[phonons at Γ and the response to a field (r2SCAN+rVV10)] stannite CuZn2InS4 in I-42m: static permittivity, as AMSET was given it = 9.4, polar phonon's effective energy = 38 meV
[phonons at Γ and the response to a field (r2SCAN)] Ag2HgSnTeS3 in P1, temperature: 600, bands: hse06, carriers: holes, doping: 19: static permittivity, as AMSET was given it = 15.1, polar phonon's effective energy = 16 meV
[phonons at Γ and the response to a field (r2SCAN+rVV10)] Tl2Cu2ZrTe4 in C222: static permittivity, as AMSET was given it = 26.4, polar phonon's effective energy = 7 meV
[phonons at Γ and the response to a field (r2SCAN+rVV10)] BiSe2 in C2/m: static permittivity, as AMSET was given it = 52.0, polar phonon's effective energy = 16 meV
[phonons at Γ and the response to a field (r2SCAN)] Zn3TeSe2 in Cc: static permittivity, as AMSET was given it = 10.0, polar phonon's effective energy = 29 meV
[phonons at Γ and the response to a field (r2SCAN+rVV10)] BaMg2P2 in P-3m1: static permittivity, as AMSET was given it = 14.0, polar phonon's effective energy = 34 meV
[phonons at Γ and the response to a field (r2SCAN+rVV10)] CuAl5Te8 in P-42m: static permittivity, as AMSET was given it = 9.9, polar phonon's effective energy = 32 meV
[phonons at Γ and the response to a field (r2SCAN)] K2HgSnSe4 in I-42m: static permittivity, as AMSET was given it = 10.8, polar phonon's effective energy = 17 meV
[phonons at Γ and the response to a field (r2SCAN+rVV10)] Zn2Sn2Sb3P in C2, temperature: 900, bands: hse06, carriers: electrons, doping: 19: static permittivity, as AMSET was given it = 17.6, polar phonon's effective energy = 26 meV
[phonons at Γ and the response to a field (r2SCAN)] Ba2ZnN2 in I4/mmm: static permittivity, as AMSET was given it = 28.6, polar phonon's effective energy = 36 meV
[phonons at Γ and the response to a field (r2SCAN)] Zn3Se2S in Cc: static permittivity, as AMSET was given it = 9.2, polar phonon's effective energy = 34 meV
[phonons at Γ and the response to a field (r2SCAN)] chalcopyrite CuGaSe2, temperature: 300, bands: hse06, carriers: electrons, doping: 19: static permittivity, as AMSET was given it = 12.0, polar phonon's effective energy = 30 meV